First-principles data

formula, space group, functional, shear modulus [GPa], Young's modulus [GPa]
tricadmium silicate, #132, r2SCAN meta-GGA, 35, 98
Ga1 Ge5 Sb4 Te2 Ti6, #25, r2SCAN meta-GGA, 49, 112
Fe1 Gd1 Mg11 O36 Si11, #6, r2SCAN meta-GGA, 111, 284
ordered Cd0.2Zn0.8Se, #82, r2SCAN+rVV10, 26, 68
Cu1 La1 Si1, #194, r2SCAN meta-GGA, 48, 122
beryllium silicon nitride, #19, r2SCAN meta-GGA, 161, 390
As1 La1 Li4 Na2 Sb2, #160, r2SCAN+rVV10, 34, 79
Mn1 O21 P6 Ta2, #14, r2SCAN+U, 40, 89
Ba4 Ir6 O19, #197, r2SCAN meta-GGA, 48, 128
Al35 H3 P36, #156, r2SCAN meta-GGA, 47, 120
ScAl2BO6, Pnma, r2SCAN meta-GGA, 114, 291
lithium aluminum nitride, #206, r2SCAN+rVV10, 111, 252
Lu2SCl4, Pnna, r2SCAN meta-GGA, 6, 15
Mo1 Ru7, #187, r2SCAN meta-GGA, 197, 493
F1 O4 P1 Sn1, #15, r2SCAN meta-GGA, 36, 93
Mn1 Pd7, #225, r2SCAN meta-GGA, 58, 157
In15 Ru1 Sb16, #119, r2SCAN+rVV10, 19, 50
O3-sodium cobalt oxide, #166, r2SCAN+U, 107, 262
Ge1 P1 S2 Zr2, #115, r2SCAN meta-GGA, 61, 158
S11 Sb2 Ti4, #143, r2SCAN+rVV10, 15, 37
Hg1 In2 S6 Sn1, #141, r2SCAN meta-GGA, 21, 57
O5 Sc2 Zn2, #160, r2SCAN meta-GGA, 56, 150
Ba1 Pd5 Si1, #123, r2SCAN meta-GGA, 34, 91
Bi1 O3 Sb1, #62, r2SCAN+D4, 17, 44